{"formula": "In2TeSe", "sg": "P4/mmm", "case": "neutral V_{Te}, 32-atom cell", "xc": "DFT-PBE", "density of states within about 0.4 eV of the Fermi level [states/eV per atom]": 0.362}
{"formula": "Pb2SnCa", "sg": "P4/mmm", "xc": "WC", "density of states within about 0.4 eV of the Fermi level [states/eV per atom]": 0.451}
{"formula": "CuAl3", "sg": "P-3m1", "xc": "optB88-vdW", "density of states within about 0.4 eV of the Fermi level [states/eV per atom]": 0.336}
{"formula": "Mo3Si", "sg": "Fm-3m", "case": "Ga_{Si}, 1 in 8", "xc": "DFT-r2SCAN", "density of states within about 0.4 eV of the Fermi level [states/eV per atom]": 0.694}
{"formula": "Ni2CoSi6", "sg": "Immm", "xc": "DFT-r2SCAN", "density of states within about 0.4 eV of the Fermi level [states/eV per atom]": 0.136}
{"formula": "MoWTaP3", "sg": "P3m1", "case": "S_{P} (next to 3 Ta and 3 W), 1 in 12", "xc": "r²SCAN+D3(BJ)+SOC", "density of states within about 0.4 eV of the Fermi level [states/eV per atom]": 0.418}
{"formula": "WN(10-10) slab", "sg": "P6_3mc", "case": "7.6 Å film", "xc": "rev-vdW-DF2", "density of states within about 0.4 eV of the Fermi level [states/eV per atom]": 0.589}
{"formula": "Ti6BGa2", "sg": "P-62m", "xc": "DFT-r2SCAN", "density of states within about 0.4 eV of the Fermi level [states/eV per atom]": 0.921}
{"formula": "AgAl3", "sg": "P4/mmm", "case": "neutral C interstitial, under -1% of biaxial strain in the (001) plane, 32-atom cell", "xc": "RPBE", "density of states within about 0.4 eV of the Fermi level [states/eV per atom]": 0.305}
{"formula": "Mo2W2SeTe7", "sg": "Pm", "case": "neutral Te_{W} (next to 2 Mo and 6 Te), 24-atom cell", "xc": "PBE+D3(BJ)", "density of states within about 0.4 eV of the Fermi level [states/eV per atom]": 0.382}
{"formula": "NiCo3Si8", "sg": "Cmmm", "xc": "DFT-PBEsol", "density of states within about 0.4 eV of the Fermi level [states/eV per atom]": 0.255}
{"formula": "cubic CoSe2", "xc": "WC", "density of states within about 0.4 eV of the Fermi level [states/eV per atom]": 0.688, "spin polarisation near the Fermi level [%]": 3.74, "largest spin moment on one atom [μB]": 0.413}
{"formula": "NaTl-type AlLi", "case": "In_{Li}, 1 in 16", "xc": "r²SCAN+D4", "density of states within about 0.4 eV of the Fermi level [states/eV per atom]": 0.182}
{"formula": "InTi2N MAX phase", "case": "Pb_{In}, 1 in 8", "xc": "DFT (LDA)", "density of states within about 0.4 eV of the Fermi level [states/eV per atom]": 0.547}
{"formula": "MoTi3Si4", "sg": "Pmmm", "case": "Nb_{Mo}, under -1.5% of biaxial strain in the (010) plane (on the ordered crystal's own axes), 1 in 4", "xc": "DFT-PBE", "density of states within about 0.4 eV of the Fermi level [states/eV per atom]": 0.594}
{"formula": "Zr2HfN3", "sg": "P-3m1", "case": "C_{N} (next to 6 Zr), 16.7% C", "xc": "DFT-PBE", "density of states within about 0.4 eV of the Fermi level [states/eV per atom]": 0.298}